Simulation summary

Compound	Symmetry	System	Functional	γ_surf [J m⁻²]
rhombohedral Fe₆TeO₁₂	R-3, no. 148	(01-12) facet	r2SCAN	1.0
LaMoN3	Pna21	(110) surface	r2SCAN	1.4
rhombohedral NiCrO₃	R-3, no. 148	(0001) facet	r2SCAN	1.1
cubic Ca₂SnS₄	Fd-3m, no. 227	(210) facet	r2SCAN+rVV10	0.7
cubic Hf₂IrCu	Fm-3m, no. 225	(211) facet	r2SCAN	2.0
La2MoO6	Ccce	(010) surface	r2SCAN	0.7
orthorhombic LiB₂C₅N	Amm2, no. 38	(100) facet	r2SCAN	0.1
tetragonal NaGaS₂	I-42d, no. 122	(211) facet	r2SCAN	0.5